Formula; System; Theory; Remark; Result
Al substituting for Mo at the coincidence interface of tetragonal MoSi2(110) with O-terminated α-quartz SiO2(0001); one solute atom per 1.59 nm², matched at 9:7 surface cells, rotated by 19°, SiO2 strained by 4.4% and 4%; r²SCAN; "not checked against measurements; an idealized interface, with no sites tried inside the SiO2; the partner has distorted"; energy of the solute at its most stable segregation site minus that on a substitutional site in bulk MoSi2 -4.73 eV
S substituting for Si at the coincidence interface of tetragonal MoSi2(110) with N-terminated WC-type TaN(0001); solute at the most open of the Si sites, 0.71 nm² of interface per solute, matching 4:9 surface unit cells, rotated 0.1°, TaN at 2.8% and 2.5% strain; r²SCAN; "not checked against measurements; an idealized interface, with no sites tried inside the TaN"; energy change on moving the solute from a substitutional site in bulk MoSi2 to the segregation site -1.37 eV
substitutional Al on an Mo site at the coincidence interface between tetragonal MoSi2(110) and Ru(0001); one impurity atom per 1.24 nm², near-coincidence match of 7:19 surface cells, in-plane rotation 4.2°, misfit accommodated by straining the ruthenium 1.6% and 1.3%; RPBE; "not checked against measurements; an idealized interface, with no sites tried inside the Ru; a lower structure may exist; a lower, rearranged form isn't counted"; energy of the solute at its most stable segregation site minus that on a substitutional site in bulk MoSi2 -2.16 eV
B substituting for Si at the coincidence interface of tetragonal MoSi2(110) with bcc Ta(110); one solute atom per 1.06 nm², matched at 3:7 surface cells, rotated by 24.7°, Ta strained by 1.4% and -3.1%; r²SCAN; "not checked against measurements; an idealized interface, with no sites tried inside the Ta; the solute relaxes over 1 Å off that site"; energy of the solute at its most stable segregation site minus that on a substitutional site in bulk MoSi2 -0.23 eV